{"compound": "Cu₂CdSiTe₂S₂", "space_group": "Fmm2", "system": "substitutional P on the Si site (P(Si)), in the growth that favours it most", "method": "r2SCAN with HSE06 band edges", "formation energy with Fermi level at valence band top (charge +1) [eV]": 1.20, "formation energy with Fermi level at valence band top (charge 0) [eV]": 1.96, "formation energy with Fermi level at valence band top (charge -1) [eV]": 2.80}